Computed values

We ran r²SCAN+rVV10 on the reaction Si-H* + Zr(NMe2)4 → Si-Zr(NMe2)3* + HNMe2 (ligand exchange on a hydrogen-ended surface) on Si(100)-(2×1):H, one H per surface dimer atom (lateral cell area of 1.18 nm²) and found that its TS distance between the H and N atoms that become bonded is 1.33 angstrom, its TS distance between the Zr and Si atoms that become bonded is 4.46 angstrom, its d(Si–H) at the TS (bond cleaved) is 1.81 angstrom, its d(Zr–N) at the TS (bond cleaved) is 2.18 angstrom and its lower limit of the transition-state imaginary frequency is 928 cm⁻¹. We ran r²SCAN+rVV10 on the reaction C6H6N* + H2 → aniline + H* at a full inhibitor layer of aniline (bound by aniline → C6H6N* + ½ H2; 2.0 per nm²) on clean (110) facet of W (slab cell with a surface area of 1.48 nm²) (remark: the saddle covers only part of the step) and found that its H–N separation at the saddle point for the bond that forms is 1.38 angstrom, its transition-state distance of the cleaved H-H bond is 2.52 angstrom, its shorter of the two scissile nitrogen–tungsten bond distances at the transition state is 2.30 angstrom, its longer of the two scissile N–W bond lengths in the TS geometry is 3.22 angstrom, its C-W interatomic distance at the TS geometry (min. of 10 bonds broken in the reaction) is 2.18 angstrom and its longest of the 10 scissile C–W bond lengths in the TS geometry is 3.34 angstrom. When the reaction O-Hf(NEtMe)3* + MeNH2 → O-Hf(NHMe)(NEtMe)2* + HNEtMe (co-reactant's ligand exchange; following O-H* + Hf(NEtMe)4 → O-Hf(NEtMe)3* + HNEtMe; the grafted Hf is bonded to one O and one OH of the surface) on α-cristobalite SiO2(101) with 4.9 single silanols per nm² (1.63 nm² cell) is calculated with r²SCAN+rVV10, the TS distance between the H and N atoms that become bonded is 1.31 angstrom, the TS distance between the Hf and N atoms that become bonded is 2.29 angstrom, the d(N–H) at the TS (bond cleaved) is 1.28 angstrom, the d(Hf–N) at the TS (bond cleaved) is 2.25 angstrom and the lower limit of the transition-state imaginary frequency is 1165 cm⁻¹. We ran r²SCAN+rVV10 on the reaction O-H* + Ru(EtCp)(NC4H4) → O-Ru(EtCp)* + pyrrole (Ru(EtCp)(NC4H4) = (ethylcyclopentadienyl)(pyrrolyl)ruthenium) on Cu native-oxide surrogate, Cu2O(100) with 5.6 bridging OH per square nanometer (slab cell with a surface area of 1.43 nm²) and found that its H–N separation at the saddle point for the bond that forms is 1.22 angstrom, its Ru–O separation at the saddle point for the bond that forms is 2.21 angstrom, its d_TS(O–H) of the bond cleaved in the reaction is 1.31 angstrom, its d_TS(Ru–N) of the bond cleaved in the reaction is 2.85 angstrom, its Ru-C interatomic distance at the TS geometry (min. of 4 bonds broken in the reaction) is 2.22 angstrom and its longest of the 4 scissile Ru–C bond lengths in the TS geometry is 2.73 angstrom. We ran r²SCAN+rVV10 on the reaction aniline → NHPh* + H* (by N-H scission, with the H going to the surface's N) on clean (100) surface of TiN (slab cell with a surface area of 1.16 nm²) and found that its H–N separation at the saddle point for the bond that forms is 1.25 angstrom, its d_TS(N–H) of the bond cleaved in the reaction is 1.37 angstrom and its TS imaginary frequency (lower bound) is 1230 cm⁻¹. We ran r²SCAN+rVV10 on the reaction N2H4 → NHNH2* + H* (dissociative adsorption) on (2×2) oxygen-covered Ru(0001) surface at 1/4 monolayer coverage in hcp sites (lateral cell area of 1.01 nm²) and found that its d(H–N) at the TS (bond cleaved) is 1.35 angstrom and its lower limit of the transition-state imaginary frequency is 943 cm⁻¹. When the reaction O-H* + ZrCp(NMe2)3 → O-Zr(C5H5)(NMe2)2* + HNMe2 (first ligand exchange) on amorphous HfO2 surface with an OH density of 6.7 nm⁻² (lateral cell area of 1.19 nm²) is calculated with r²SCAN+rVV10 (remark: one patch of a glass that a learned potential made), the TS distance between the H and N atoms that become bonded is 1.32 angstrom, the TS distance between the Zr and O atoms that become bonded is 2.09 angstrom, the d(O–H) at the TS (bond cleaved) is 1.18 angstrom, the d(Zr–N) at the TS (bond cleaved) is 2.30 angstrom and the lower limit of the transition-state imaginary frequency is 774 cm⁻¹. When the reaction N-H* + N-Hf(NH2)3* → (N)2Hf(NH2)2* + NH3 (condensation; following N-H* + HfCl4 → N-HfCl3* + HCl and then N-HfCl3* + NH3 → N-HfCl2(NH2)* + HCl and then N-HfCl2(NH2)* + NH3 → N-HfCl(NH2)2* + HCl and then N-HfCl(NH2)2* + NH3 → N-Hf(NH2)3* + HCl; the grafted Hf is bonded to one N and two NH2 of the surface) on β-Si3N4(0001) substrate with reactive-site densities of 6.0 NH2/nm² and 6.0 NH/nm² (lateral cell area of 1.50 nm²) is calculated with r²SCAN+rVV10, the TS distance between the H and N atoms that become bonded is 1.33 angstrom, the d(N–H) at the TS (bond cleaved) is 1.26 angstrom, the d(Hf–N) at the TS (bond cleaved) is 2.26 angstrom and the lower limit of the transition-state imaginary frequency is 1086 cm⁻¹.